gaseous LaCl2⁺, singlet, cation of: lanthanum dichloride | ωB97X-D3(BJ) | distance between the central La atom and a coordinating Cl atom 2.485 Å | angle subtended at La by two Cl atoms 110 deg
amorphous phase of In-Ga-Zn-O with 1:1:4 cation stoichiometry, O atom (bonded to 3 Zn; to 4 Zn without the defect; 2.97 Å from the defect) at an O vacancy holding one H (charge +1; as H on metal; the missing O was bonded to 1 Ga and 3 Zn; nearest metals Ga at 1.7 Å, Zn at 1.9 Å, Zn at 2.5 Å, Zn at 2.6 Å and Zn at 3.2 Å) | r2SCAN meta-GGA (remark: not checked against measurements; a learned potential made the glass; includes a lasting rearrangement of the glass; without the cell's charged background, about 0.2 eV higher per unit of positive charge; with the core hole its sign may differ) | initial-state oxygen 1s core-electron binding energy minus its mean value in the film without defects -0.37 eV | ΔEB(O 1s, initial state) with respect to the same site in the defect-free cell -0.21 eV
monoclinic ordered In₀.₁₂₅Al₀.₈₇₅N [Cm, No. 8], carbon at the indium position, alloy with ordered site occupancies | r2SCAN meta-GGA | QTAIM charge of the C atom with the defect in the +1 charge state 0.99 e | QTAIM charge of the C atom with the defect in the 0 charge state 0.83 e | QTAIM charge of the C atom with the defect in the -1 charge state 0.16 e
CH3CH2NHCH3 adsorbed on Ni-terminated δ-Ni2Si(100) (axes b < a < c) | RPBE//rev-vdW-DF2 (remark: the same calculation in rev-vdW-DF2 missed its lab check) | energy of adsorption (negative = exothermic) -0.62 eV | formation energy (gas-phase references: CH₄, NH₃, H₂) 2.28 eV
SiBr₃CH₃* on W(110) | rev-vdW-DF2 | change in zero-point energy upon adsorption -0.01 eV | net Bader charge of the adsorbate -0.14 e | ΔΦ upon adsorption (1 adsorbate per 1.14 nm²) -1.51 eV | maximum harmonic vibrational wavenumber of the adsorbate 3036 cm-1
*AlHCl₂ → *AlHCl + *Cl on the Al/Ir-terminated IrAl(110) facet | harmonic transition-state theory on RPBE//rev-vdW-DF2 | log₁₀ of the surface reaction probability per collision from the gas phase at 300 °C 0.0
[Y(HPO₄)(H₂O)₈]+ in aqueous media, capped square antiprismatic, singlet, ligand bound by 1 phosphoryl O, protonated at phosphoryl O; ligand, in any protonation state: phosphate | B3LYP-D4/C-PCM with no outer waters | bond length from Y to the ligand's phosphoryl O 2.269 Å | r_min(Y–O_water) 2.438 Å | largest Y–Ow bond distance 2.584 Å
CuO(dmap) adsorbed on Cu(111), dmap: 1-dimethylamino-2-propoxide | rev-vdW-DF2 (remark: this method missed its lab check) | formation energy with Cu(s), CH₄(g), H₂O(g), NH₃(g) and H₂(g) as reference species 4.65 eV
monoclinic intermetallic CoZn₁₃ [C2/m, No. 12], DFT structure at the r2SCAN level, a axis longest and c shortest | PBEsol + Boltzmann transport with a constant mean free path (remark: the same calculation in r2SCAN missed its lab check) | ordinary RH at 295 K (low-field limit, directional average, negative if electron-like) 1.49 ×10⁻¹⁰ m³/C
indium zinc oxide (amorphous, 2 In per 1 Zn), O atom (bonded to 3 In and 1 Zn; 3.90 Å from the defect) at an O vacancy holding two H (charge 0; as two H on metals; the missing O was bonded to 4 In; nearest metals In at 2.1 Å, In at 2.2 Å, In at 2.7 Å, In at 3.0 Å and In at 3.5 Å) | LAK on r2SCAN geometries (remark: such values missed their lab check; a learned potential made the glass; the structure isn't a minimum in HSE06) | ¹⁷O C_Q -2.67 MHz
orthorhombic calcium nickel germanide (Ca₂Ni₃Ge₂) [Pmma, No. 51], r2SCAN-relaxed structure, b < c < a | LAK | areal ballistic conductance for transport normal to the (001) plane 0.134 ×10¹⁵ S/m² | areal ballistic conductance for transport normal to the (100) plane 0.371 ×10¹⁵ S/m² | areal ballistic conductance for transport normal to the (010) plane 0.478 ×10¹⁵ S/m² | areal ballistic conductance for transport normal to the (110) plane 0.473 ×10¹⁵ S/m² | areal ballistic conductance for transport normal to the (101) plane 0.275 ×10¹⁵ S/m² | areal ballistic conductance for transport normal to the (011) plane 0.425 ×10¹⁵ S/m²
clean monoclinic HfO₂(1̄11) surface, one impact of a neutral 5 eV Cl atom, incident along the normal, aimed at a point 0.1 Å from the highest Hf atom, on a line that passes 1.69 Å from O at the top and 0.10 Å from Hf 0.9 Å below the top, slab at 0 K, depths below the host's highest atom, negative above it | r2SCAN molecular dynamics (remark: one trajectory, not a mean) | depth z of the projectile 1.3 fs into the simulation -3.53 Å | depth z of the projectile 13.2 fs into the simulation -2.90 Å | depth z of the projectile 24.9 fs into the simulation -2.27 Å | depth z of the projectile 36.2 fs into the simulation -1.64 Å | depth z of the projectile 51 fs into the simulation -0.97 Å | depth z of the projectile 53.2 fs into the simulation -0.94 Å
InGaZnO₄ (amorphous, quench rate = 270 K/ps), O atom (of a hydroxyl; neighbours Ga at 1.87 Å (which has 4 O), In at 2.14 Å (6 O); H at 1.022 Å; 1.02 Å from the defect) at interstitial H (charge +1; as a hydroxyl; nearest metals Ga at 2.3 Å, Zn at 2.5 Å, Zn at 2.7 Å, In at 2.8 Å and In at 3.5 Å), broadening width 1 eV, energies corrected to reproduce the experimental peak in ZnO | LAK with a full core hole on r2SCAN geometries (remark: such values missed their lab check; a learned potential made the glass; includes a lasting rearrangement of the glass) | X-ray absorption onset E_onset at the O K edge (0.25 Mb criterion) 533.34 eV | spectral centroid Ec of the oxygen K-edge absorption in the range 528 to 548 eV 539.72 eV | energy of the 1st of 4 peaks in the oxygen K-edge X-ray absorption spectrum 534.6 eV | O K-edge XAS peak position (peak 2 of 4) 540.5 eV | position of the 3rd of 4 oxygen K-edge X-ray absorption peaks 544.1 eV | E_peak (O K-edge XAS, peak 4 of 4) 546.7 eV
indium zinc oxide (amorphous, 1 In per 5 Zn), O atom (bonded to 1 In and 3 Zn; 3.07 Å from the defect) at interstitial H (charge -1; as H on metal; nearest metals Zn at 1.6 Å, Zn at 1.7 Å, Zn at 2.7 Å, Zn at 2.7 Å and Zn at 2.8 Å) | HSE06 on r2SCAN geometries (remark: such values missed their lab check; a learned potential made the glass; usually not the lowest form at this charge) | ¹⁷O C_Q 1.99 MHz
B19 MoRh, c > a > b | PBEsol + Boltzmann transport with electron-phonon scattering (remark: the same calculation in r2SCAN missed its lab check; the lattice has imaginary phonons at 295 K in one or more functionals) | electrical resistivity due to phonon scattering at 295 K, current along a 11.4 μΩ-cm | phonon-limited electrical resistivity along b at 295 K 9.56 μΩ-cm | ρc(295 K), phonon-limited 11.2 μΩ-cm | resistivity due to phonon scattering at T = 295 K (1/σ_avg, with σ averaged over directions) 10.6 μΩ-cm | electron mean free path λ at 295 K, from the ρλ product and the phonon-limited resistivity 5.99 nm
cyclo[CH₂CH₂CH₂CH₂CH₂]* → cyclo[CH₂CH₂CH₂CH₂CH]* + H* on the Si-terminated (101̄2) surface of TaSi₂ | harmonic transition-state theory on RPBE//rev-vdW-DF2 (remark: the barrier may be too low, as DFT didn't follow the whole path) | log10 of the backward rate constant in site⁻¹ s⁻¹ at 300 °C and unit coverages 1.7 | log₁₀ of the surface reaction probability per collision from the gas phase at 300 °C -18.4
reaction Ti(N(CH3)2)2(Cp)* → Ti(N(CH3)2)(Cp)* + N(CH3)2* on Si-terminated C54-TiSi2(111) | harmonic transition-state theory on optB88-vdW//rev-vdW-DF2 (remark: the same calculation in rev-vdW-DF2 missed its lab check on barriers) | log10(k1/s⁻¹), forward step, T = 200 °C 10.8 | log10(k1/s⁻¹), forward step, T = 300 °C 11.3 | log10(k1/s⁻¹), forward step, T = 400 °C 11.7 | log10 of the backward rate constant in site⁻¹ s⁻¹ at 300 °C and unit coverages 5.9
substitutional O at the Si site 3.0 Å below the Co/Si-terminated CoSi(100) surface, off-site relaxation of O | RPBE on rescaled rev-vdW-DF2 geometries (remark: the same calculation in rev-vdW-DF2 missed its lab check on pure metals) | energy change on moving the impurity to this site from an equivalent site 4.4 Å below the surface -0.47 eV
OH-covered Cu₂O(100) (5.6 bridging OH per nm²), a model for native Cu oxide, HfCl4 adsorbed on a full inhibitor layer of 3-hexyne (bound by hexyne + H* → C6H11*; 2.8 per nm²), A = 1.43 nm², P = 10 Pa | transition-state theory on r2SCAN+rVV10 (remark: not checked against measurements; it binds more strongly between the inhibitors; with estimated vibrations) | common logarithm of the fraction of sites occupied by the intact molecule at equilibrium at 250 °C, disregarding reactions -0.1
an O vacancy near the interface of amorphous HfO2 on amorphous InGaZn4O7, 1.0 Å into the amorphous HfO2 from interface 1, total charge +1, reaction: H in the O vacancy → the vacancy + H on a nearby anion | HISS (remark: one path at one site in one model; not checked against measurements) | energy barrier from the initial state to the transition state 1.51 eV | energy of the transition state relative to the final state 0.09 eV | ΔE = E_final − E_initial 1.41 eV
amorphous Si₃N₄ with surface densities of 4.3 NH₂ and 4.3 NH per nm², reaction N-H* + Ru(tmm)(CO)3 → N-Ru(CO)3(tmm·H)* (Ru(tmm)(CO)3 = tricarbonyl(trimethylenemethane)ruthenium) at a full inhibitor layer of dichlorodimethylsilane (bound by SiMe2Cl2 + H* → SiC2H6Cl* + HCl; 2.6 per nm²), 1.16 nm² surface unit cell | HSE06-D3(BJ)//r2SCAN+rVV10 (remark: not checked against measurements; from a constrained structure, not a true saddle; its edge-sharing tetrahedra may be unusually reactive; one patch of a glass that a learned potential made; the slab has a lower form) | transition-state energy relative to the separated reactants 2.15 eV | activation barrier from the adsorbed state 2.73 eV | inhibitor-induced shift in transition-state energy (inhibited minus uninhibited surface, each at its best site) 1.79 eV
the gas-phase reaction ScCl3(NH2Me) → ScCl3 + MeNH2 | a collision-limit estimate on PBE0-D3(BJ) (remark: not checked against measurements) | log10 k∞ (s⁻¹), upper bound, 200 °C -0.4 | log10 k∞ (s⁻¹), upper bound, 300 °C 2.8 | log10 k∞ (s⁻¹), upper bound, 400 °C 5.0
Mo(CO)(NO)* → Mo(NO)* + CO* on Mo(110) | harmonic transition-state theory on RPBE//rev-vdW-DF2 (remark: a ligand is bound by another atom than usual) | log10 of the backward rate constant in site⁻¹ s⁻¹ at 300 °C and unit coverages 7.2
Li/InSe monolayer with one upper-face Se monovacancy (one Li atom, no substrate) | RPBE on r2SCAN+rVV10 geometries (remark: not checked against measurements) | through-sheet diffusion barrier from above, starting at the landing site 1.12 eV | Ea for penetration of the sheet from below, from the landing site 1.20 eV
gaseous ZnEt(NEtMe), name: ethyl(ethylmethylamido)zinc | ωB97X-D3(BJ) | zero-point vibrational energy 4.768 eV
the gas-phase ligand exchange NbF5 + TiCl4 → NbClF4 + TiCl3F | PW6B95-D3(BJ)//ωB97X-D3(BJ) (remark: not checked against measurements) | ΔH_rxn at 298 K 4.6 kJ mol⁻¹
AlF₃/α-AlF₃(011̄2) with one AlF₃ unit added, ligand transfer F* + Al(CH3)3 → CH3* + AlF(CH3)2, which hands CH3 to the added Al atom (originally bonded to 5 F), surface unit cell of 1.92 nm² | ωB97M-V//r2SCAN+rVV10 (remark: not checked against measurements) | adsorption energy of the reactant in the initial state, negative when bound -1.88 eV | net reaction energy including product desorption, relative to the separated reactants -0.35 eV | energy of the adsorbed product state with respect to the separated reactants -2.46 eV | product desorption energy 2.11 eV
amorphous In-Ga oxide (In:Ga = 1:1), Ga atom (neighbours O at 1.84, 1.85 and 1.85 Å; H at 1.61 Å; nearest metal Ga at 3.02 Å; 1.61 Å from the defect) at an O vacancy holding two H (charge 0; as two H on metals; the missing O was bonded to 2 In and 1 Ga; nearest metals Ga at 1.9 Å, In at 2.1 Å, In at 2.2 Å, Ga at 3.6 Å and In at 3.7 Å) | r2SCAN meta-GGA (remark: not checked against measurements; a learned potential made the glass; with the core hole its sign may differ) | initial-state gallium 1s core-electron binding energy minus its mean value in the film without defects 0.21 eV | ΔEB(Ga 1s, initial state) with respect to the same site in the defect-free cell 0.34 eV
Si₀.₅Ge₀.₅(100)-(2×1), with one F on each dimer atom, etch step (*Si)GeF3 + HF(g) → *SiH + GeF4(g) (HF breaking the last Ge-Si back bond; once the site has reacted with 2 F2), reactant-state bonds at one Ge centre: r(Ge–F) = 1.70/1.74/1.75 Å, r(Ge–Si) = 2.38 Å, cell area = 1.22 nm² | RPBE//r2SCAN+rVV10 (remark: not checked against measurements; one random arrangement of the alloy) | adsorption energy of the reactant in the initial state, negative when bound 0.11 eV | net reaction energy including product desorption, relative to the separated reactants -0.80 eV | energy of the adsorbed product state with respect to the separated reactants -0.51 eV | product desorption energy -0.30 eV
α-cristobalite SiO2(101) with 4.9 single silanols per nm², reaction O-H* + MoOCl4 → O-MoCl4(OH)*, 1.63 nm² cell, gas at 10 Pa | transition-state theory on optB88-vdW//r2SCAN+rVV10 (remark: r2SCAN+rVV10 missed its lab check on sticking probabilities; a higher saddle may lie on the way; the product can fall back, so it assumes a further step that takes 1 s; with estimated vibrations) | log10 of the site-normalised net rate (s⁻¹) at 150 °C, parallel reactions not considered -7.1 | log10 of the site-normalised net rate (s⁻¹) at 250 °C, parallel reactions not considered -8.4 | log10 of the site-normalised net rate (s⁻¹) at 350 °C, parallel reactions not considered -9.2 | log10 of the site-normalised net rate (s⁻¹) at 450 °C, parallel reactions not considered -9.8
oxygen vacancy in amorphous gallium–zinc oxide (Ga:Zn atomic ratio 2:1), number of atoms: 168, sample index: 3 | HISS (remark: a learned potential made the glass; not checked against measurements) | minimax barrier for long-range diffusion starting at the lowest-energy site, charge state +2 1.90 eV
a bilayer of H-MoSTe (S-Mo-Te from the bottom) on MoSe2 midway between AbA BcB and AbA CaC stacking, sites lettered from the bottom, anions in capitals, strained to a common lattice | r2SCAN+rVV10 (remark: not checked against measurements) | E − E(AbA BcB) 20.15 meV per unit cell | vdW gap d_vdW (atomic plane to atomic plane) 3.226 Å | potential step (top vacuum minus bottom vacuum) 1440.2 mV